DFT results

ZnSO4 (F-43m); PBEsol; effective mass of electrons 0.51 m_0
lithium niobate (P21/c), -1.5% uniaxial strain parallel to [010]; PBEsol; calculated band-gap energy 3.4 eV; vs expt.: unstrained LiNbO3 (R3c): optical gap 3.85 eV (single crystal, congruent composition, absorption edge at 322 nm)
Cd2InGaO5 (P63/mmc); PBE; atomic volume 14 Å³/atom
GeC5Si2 (Cm), +1% uniaxial strain parallel to [100]; PBE; E(ε) − E(0) 1.629 meV/atom; uniaxial stress (tension positive) 5.498 GPa